Simulation summary

Within r²SCAN on r²SCAN+rVV10 geometries, an F atom (bonded to Al of the surface) of reacted F2 (split into 2 × F (on Al)) on amorphous Al₂O₃ with 7.2 OH groups/nm² (coverage 0.90 per nm²) (remark: one small patch, and a learned potential made the glass; the surface is metastable, as it has a lower form; other products may be lower) is found to have a Bader charge of F (ground state) of -0.86 e, a Bader charge of F (with the core hole, counting its charge) of 0.02 e and an adsorbate's gain of Bader electrons with the core hole (which overstates the charge transfer) of 0.11. Substitutional B on the C site complexed with interstitial F in 4H-silicon carbide in P6₃mc, no. 186 (4H polytype, charge 0, on the C site with 4 Si at 1.89 Å, atom: F with 1 B at 1.48 Å and 1 Si at 1.63 Å, part of the defect) was studied in r2SCAN meta-GGA, where its Bader charge of F (ground state) equals -0.94 e. An F atom (bonded to Hf, and to Ru of the surface; one of 2 alike) of intact adsorbed HfF4 on Ru(0001) surface with a 1/4 ML p(2×2) oxygen adlayer in hcp hollow sites (coverage 0.99 per nm²) was studied in r²SCAN on r²SCAN+rVV10 geometries, where its Bader charge of F (ground state) equals -0.73 e, its Bader charge of F (with the core hole, counting its charge) equals -0.03 e and its adsorbate's gain of Bader electrons with the core hole (which overstates the charge transfer) equals 0.33. Within r²SCAN on r²SCAN+rVV10 geometries, an F atom (in F5H5HfN3W; bonded to W) of the adsorbed product of the step Hf-N-H* + WF6 → Hf-N-WF5* + HF (earlier: HfCl4 binds at N-H and loses Cl as HCl, then NH3 replaces the grafted group's Cl with NH2, releasing HCl (three times)) on β-Si₃N₄(0001) surface with 6.0 NH₂ and 6.0 NH groups per nm² (coverage 0.67 per nm²) (remark: the product may have lower forms) is found to have a Bader charge of F (ground state) of -0.67 e, a Bader charge of F (with the core hole, counting its charge) of 0.03 e and an adsorbate's gain of Bader electrons with the core hole (which overstates the charge transfer) of 0.15. An F atom (bonded to Mo; one of 4 alike) of intact adsorbed MoF6 on clean amorphous InGaZnO₄ (coverage 0.86 per nm²) was studied in r²SCAN on r²SCAN+rVV10 geometries (remark: one small patch, and a learned potential made the glass; partly dissociated, with a bond stretched by over 18%; a bond of the surface opens), where its Bader charge of F (ground state) equals -0.55 e and its range of the initial-state F 1s shifts over the like atoms (highest less lowest) equals 0.36 eV. Within r²SCAN on r²SCAN+rVV10 geometries, an F atom (in CF2; bonded to C; one of 2 alike) of reacted CF2 (turned into CHF2O (with OH from the slab, on Si)) on hydroxylated α-cristobalite SiO₂(101) (single silanols, 4.9 OH/nm²) (coverage 0.61 per nm²) (remark: other products may be lower) is found to have a Bader charge of F (ground state) of -0.67 e, a Bader charge of F (with the core hole, counting its charge) of 0.06 e, an adsorbate's gain of Bader electrons with the core hole (which overstates the charge transfer) of 0.27 and a range of the initial-state F 1s shifts over the like atoms (highest less lowest) of 0.06 eV. Within r²SCAN on r²SCAN+rVV10 geometries, an F atom (bonded to Mo, and to Ru of the surface) of intact adsorbed MoF6 on clean RuAl(110) surface (coverage 1.00 per nm²) (remark: partly dissociated, with a bond stretched by over 18%; at best metastable, as a reacted form is lower) is found to have a Bader charge of F (ground state) of -0.61 e, a Bader charge of F (with the core hole, counting its charge) of -0.01 e and an adsorbate's gain of Bader electrons with the core hole (which overstates the charge transfer) of 0.66. A surface F atom (bonded to Si, and to Hf of the adsorbate; level with the adsorbate-free surface's top heavy atom) beside intact adsorbed HfCl4 on Si(100)-(2×1):F with F–Si–Si–F dimers (coverage 0.85 per nm²) was studied in r²SCAN on r²SCAN+rVV10 geometries (remark: at best metastable, as a reacted form is lower), where its Bader charge of F (ground state) equals -0.88 e and its Bader charge of F (with the core hole, counting its charge) equals -0.10 e. A surface F atom (bonded to Hf; 0.5 Å below the adsorbate-free surface's top heavy atom) beside intact adsorbed Mo(CO)6 on fluorinated monoclinic HfO2(-111), with 18.3 F per nm² (coverage 0.76 per nm²) was studied in r²SCAN on r²SCAN+rVV10 geometries (remark: the surface is metastable, as it has a lower form; a bond of the surface opens), where its Bader charge of F (ground state) equals -0.68 e and its Bader charge of F (with the core hole, counting its charge) equals 0.04 e. Within r2SCAN meta-GGA, F interstitial at the (111) intrinsic stacking fault in Ir (iridium) in Fm3̄m, no. 225 is found to have a Bader charge of F (on the lowest site in the fault) of -0.66 e, a distance from F to its nearest atom (on the lowest site in the fault) of 2.015 Å, a Bader charge of F (far from the fault) of -0.66 e, a distance from F to its nearest atom (far from the fault) of 2.008 Å and a relaxation volume (far from the fault) of 14.3 Å³. An F atom (in F2N; bonded to N; one of 2 alike) of reacted NF3 (split into F2N (on Ge) and F (on Ge)) on bare Ge(100), with buckled dimers (p(2×2)) (coverage 0.78 per nm²) was studied in r²SCAN on r²SCAN+rVV10 geometries (remark: other products may be lower; less sure, as electrons probably drifted into a level that the hole pulls down), where its Bader charge of F (with the core hole, counting its charge) equals 0.13 e and its adsorbate's gain of Bader electrons with the core hole (which overstates the charge transfer) equals 0.36. Within r2SCAN meta-GGA, interstitial F in NiSi (nickel monosilicide) in Pnma, no. 62 (another low site, F takes a site of Si and pushes that atom out, F next to 1 Si and 2 Ni, host Si displaced off the lattice sites, 0.64 Å from the nearest ideal Si site) is found to have a Bader charge of F of -0.91 e and a Bader volume of F of 9.1 Å³. F trapped at a vacancy of Al in OsAl in Pm-3m (F next to 2 Al, one Os atom moved from its own site to a site of Al) was studied in r2SCAN meta-GGA, where its Bader charge of F equals -0.92 e and its Bader volume of F equals 10.2 Å³. Within r²SCAN on r²SCAN+rVV10 geometries, an F atom (bonded to Al of the surface; one of 2 alike) of reacted WF6 (split into F4W (on Al and N) and 2 × F (on Al)) on clean AlN(101̄0) surface (coverage 1.08 per nm²) (remark: other products may be lower) is found to have a Bader charge of F (ground state) of -0.86 e, a Bader charge of F (with the core hole, counting its charge) of -0.01 e and an adsorbate's gain of Bader electrons with the core hole (which overstates the charge transfer) of 0.11. An F atom (bonded to C; one of 8 alike) of gaseous octafluorocyclobutane (C4F8) (isolated molecule) was studied in r²SCAN on r²SCAN+rVV10 geometries, where its Bader charge of F (ground state) equals -0.65 e and its Bader charge of F (with the core hole, counting its charge) equals 0.08 e. Within r²SCAN on r²SCAN+rVV10 geometries, an F atom (in FS; bonded to S) of reacted SF6 (split into FS (on W) and 5 × F (on W)) on uncovered (110) face of tungsten (coverage 0.88 per nm²) (remark: other products may be lower) is found to have a Bader charge of F (ground state) of -0.60 e, a Bader charge of F (with the core hole, counting its charge) of 0.00 e and an adsorbate's gain of Bader electrons with the core hole (which overstates the charge transfer) of 0.84. Within r²SCAN on r²SCAN+rVV10 geometries, a surface F atom (bonded to 2 Zn, and to Mo of the adsorbate; 0.1 Å below the adsorbate-free surface's top heavy atom) beside reacted MoO2Cl2 (split into ClMoO2 (on F, O and Zn) and Cl (on Zn)) on fluorinated wurtzite ZnO(10-10), with 11.9 F per nm² (coverage 0.75 per nm²) (remark: the surface is metastable, as it has a lower form; other products may be lower) is found to have a Bader charge of F (ground state) of -0.77 e and a Bader charge of F (with the core hole, counting its charge) of -0.05 e. Within r²SCAN on r²SCAN+rVV10 geometries, an F atom (in F5Mo; bonded to Mo, and to Rh of the surface; F-Mo 1.94 Å, F-surface Rh 2.27 Å; one of 2 alike) of the adsorbed product of the step MoF6 → MoF5* + F* on uncovered (111) face of rhodium (coverage 1.01 per nm²) (remark: the product may have lower forms) is found to have a Bader charge of F (ground state) of -0.62 e, a Bader charge of F (with the core hole, counting its charge) of -0.02 e and an adsorbate's gain of Bader electrons with the core hole (which overstates the charge transfer) of 0.67. An F atom (bonded to Ti of the surface; one of 2 alike) of reacted XeF2 (split into Xe (on Ti) and 2 × F (on Ti)) on pristine C54 TiSi₂(001) (coverage 0.64 per nm²) was studied in r²SCAN on r²SCAN+rVV10 geometries (remark: the thin slab distorts; the surface is metastable, as it has a lower form; other products may be lower), where its Bader charge of F (ground state) equals -0.67 e, its Bader charge of F (with the core hole, counting its charge) equals 0.00 e and its adsorbate's gain of Bader electrons with the core hole (which overstates the charge transfer) equals 0.35. Within r2SCAN meta-GGA, substitutional F on the As site in GaAs (gallium arsenide) (charge +2, atom: F with 2 Ga at 2.06 to 2.07 Å, part of the defect) is found to have a Bader charge of F (ground state) of -0.76 e. F on N's site next to O on N's site in wurtzite GaN in P63mc (charge +1, atom: F with 3 Ga at 1.91 to 2.43 Å, part of the defect) was studied in r2SCAN meta-GGA, where its Bader charge of F (ground state) equals -0.84 e. Within r2SCAN meta-GGA, substitutional F on the O site in cubic yttrium oxide (charge -1, atom: F with 4 Y at 2.30 to 2.40 Å and 5 O at 2.56 to 2.63 Å, part of the defect) is found to have a Bader charge of F (ground state) of -0.86 e. An F atom (bonded to 3 Mo of the surface) of reacted SiF4 (split into F3Si (on Mo) and F (on Mo)) on uncovered (110) face of molybdenum (coverage 0.89 per nm²) was studied in r²SCAN on r²SCAN+rVV10 geometries (remark: other products may be lower), where its Bader charge of F (ground state) equals -0.75 e, its Bader charge of F (with the core hole, counting its charge) equals -0.09 e and its adsorbate's gain of Bader electrons with the core hole (which overstates the charge transfer) equals 0.36. An F atom (bonded to I; F-I 1.83 Å) of gaseous iodine pentafluoride (IF5) (isolated molecule) was studied in r²SCAN on r²SCAN+rVV10 geometries, where its Bader charge of F (ground state) equals -0.57 e and its Bader charge of F (with the core hole, counting its charge) equals 0.07 e. an extra F atom in amorphous Ta2N (in one cell, at the highest saddle of the easiest endless path, with nearby atoms Ta 2.03, Ta 2.08, Ta 2.27, N 2.31 Å away) was studied in r2SCAN meta-GGA (remark: a learned potential made the glass), where its Bader charge of F equals -0.84 e, its rough partial volume of F equals 10.1 Å³ and its largest displacement of a host atom (one of Ta) equals 0.42 Å. One F atom captured by the N monovacancy in WN (tungsten mononitride) in Pm3̄m, no. 221 (F next to 4 W and 8 N) was studied in r2SCAN meta-GGA, where its Bader charge of F equals -0.80 e and its Bader volume of F equals 9.6 Å³.